DFT results

r2SCAN+rVV10 gives Ir(001) on MoO3(100) (molybdite structure) a metal–substrate distance of 1.87 angstrom.
r2SCAN+rVV10 gives the rutile-structured TiO2(110)/Cr(110) interface a metal–substrate distance of 1.20 angstrom.
r2SCAN+rVV10 predicts that the Y2O3(110)/Rh(111) interface has a metal–substrate distance of 2.32 angstrom.
r2SCAN+rVV10 gives the NaTaO3(120)/Ru(0001) interface a metal–substrate distance of 1.50 angstrom.
r2SCAN+rVV10 predicts that the LaGaO3(100)/Sb(0001) interface has a metal–substrate distance of 2.54 angstrom.
r2SCAN+rVV10 predicts that the HfSiO4(101)/Ru(0001) interface has a metal–substrate distance of 2.23 angstrom.
r2SCAN+rVV10 gives the Al-terminated Ti2AlC(0001)/Ni(111) interface a metal–substrate distance of 1.94 angstrom.
r2SCAN+rVV10 gives the LaScO3(100)/Rh(111) interface a metal–substrate distance of 1.75 angstrom.
r2SCAN+rVV10 gives Rh(111) on C(110) (diamond structure) a metal–substrate distance of 1.86 angstrom.
r2SCAN+rVV10 predicts that Fe(110) on GaN(10−10) (wurtzite structure) has a metal–substrate distance of 1.84 angstrom.
r2SCAN+rVV10 gives Ir(111) on HfSiO4(100) (zircon structure) a metal–substrate distance of 2.02 angstrom.
r2SCAN+rVV10 predicts that the CaO(110)/Pd(111) interface has a metal–substrate distance of 2.32 angstrom.
r2SCAN+rVV10 gives the BiOCl(001)/Re(0001) interface a metal–substrate distance of 2.68 angstrom.
r2SCAN+rVV10 gives the WO3(001)/Ir(001) interface a metal–substrate distance of 2.03 angstrom.
r2SCAN+rVV10 predicts that the corundum-structured Ga2O3(0001)/CuAu(101) interface has a metal–substrate distance of 1.98 angstrom.
r2SCAN+rVV10 predicts that the Ti-terminated Ti3AlC2(0001)/Pd(001) interface has a metal–substrate distance of 2.08 angstrom.
r2SCAN+rVV10 predicts that the YVO4(100)/Cu(111) interface has a metal–substrate distance of 1.93 angstrom.
r2SCAN+rVV10 gives the SnO2(110)/Ag(111) interface a metal–substrate distance of 1.83 angstrom.
r2SCAN+rVV10 predicts that the YF3(010)/La(111) interface has a metal–substrate distance of 2.18 angstrom.
r2SCAN+rVV10 gives the α-silicon nitride-structured Si3N4(10−10)/Ni(001) interface a metal–substrate distance of 1.61 angstrom.
r2SCAN+rVV10 gives Na(110) on YF3(010) (β-YF3 structure) a metal–substrate distance of 2.23 angstrom.
r2SCAN+rVV10 gives the Sr-terminated SrSnO3(010)/Pd(001) interface a metal–substrate distance of 2.34 angstrom.
r2SCAN+rVV10 gives the AlN(11−20)/Cr(110) interface a metal–substrate distance of 1.94 angstrom.
r2SCAN+rVV10 gives the LaScO3(100)/In(101) interface a metal–substrate distance of 2.29 angstrom.
r2SCAN+rVV10 predicts that the HfSi2(101)/Pt(111) interface has a metal–substrate distance of 0.46 angstrom.
r2SCAN+rVV10 predicts that the LaInO3(100)/Ni(111) interface has a metal–substrate distance of 1.69 angstrom.
r2SCAN+rVV10 gives the CaSnO3(001)/Cu(111) interface a metal–substrate distance of 1.63 angstrom.
r2SCAN+rVV10 gives the Al-terminated Ti2AlN(0001)/Ir(001) interface a metal–substrate distance of 1.89 angstrom.
r2SCAN+rVV10 predicts that the baddeleyite-structured HfO2(−111)/Ni(001) interface has a metal–substrate distance of 1.38 angstrom.
r2SCAN+rVV10 predicts that the MgWO4(010)/Ir(111) interface has a metal–substrate distance of 2.23 angstrom.
r2SCAN+rVV10 predicts that Pt(111) on Ta2O5(111) (B-type pentoxide structure) has a metal–substrate distance of 1.95 angstrom.
r2SCAN+rVV10 predicts that Pd(001) on YF3(010) (β-YF3 structure) has a metal–substrate distance of 2.22 angstrom.